First-principles data

[DD-r2SCAN] monoclinic HfO2, Sr on the Hf site neighboring Ti on the Hf site, in its lowest form at each charge (remark: not checked against measurements): Ω_rel for q = -2 with E_F at the valence-band maximum = 13.1 Å3, relaxation volume in charge state -2 with the Fermi level at the conduction band minimum = 10.6 Å3, change in formation energy per unit tensile biaxial strain in the (001) plane for charge state -2 with the Fermi level at the valence band maximum = -178 meV/%, strain sensitivity of the charged-state formation energy at the VBM, q = -2, uniaxial tensile stress along [100], signed per unit tensile strain = -153 meV/%
[r²SCAN] m-ZrO2, Sr on the Zr site neighboring an interstitial F atom, in its lowest form at each charge (remark: not checked against measurements): Ω_rel for q = -3 with E_F at the valence-band maximum = 19.3 Å3, relaxation volume in charge state -3 with the Fermi level at the conduction band minimum = 18.9 Å3, change in formation energy per unit tensile biaxial strain in the (001) plane for charge state -3 with the Fermi level at the valence band maximum = -252 meV/%, strain sensitivity of the charged-state formation energy at the VBM, q = -3, uniaxial tensile stress along [100], signed per unit tensile strain = -159 meV/%